First-principles data

| Crystal | Symmetry | Functional | Lattice constant a [Å] | Lattice constant c [Å] | Density [g/cm³] | Mean distance to the nearest neighbour [Å] | Shortest distance from N to its first shell of neighbours [Å] | Longest distance from N to its first shell of neighbours [Å] |
|---|---|---|---|---|---|---|---|---|
| ordered In0.25Ga0.75N | P3m1, no. 156 | GGA-PBE | 3.305 | 10.83 | 6.156 | 1.986 | 1.946 | 2.198 |